Computed values

Formula & Symmetry & Functional & Remark & Elastic stiffness c44 [GPa] & Isotropic Poisson ratio (VRH) & Polycrystalline longitudinal sound velocity [km/s] & Transverse sound velocity v$_{t}$ of the polycrystalline aggregate [km/s] & Elastic-constant Debye temperature T$_{D}$ [K] \\
\hline
Lu$_{2}$MnIr$_{4}$As$_{3}$ & P$\bar{4}$m2, tetragonal & SevenNet-l3i5 (machine-learned potential) & not the ground state; doubtful: it relaxed to a cell whose proportions differ from the given one's by over 8% & 30.13 & 0.387 & 3.872 & 1.665 & 215.8 \\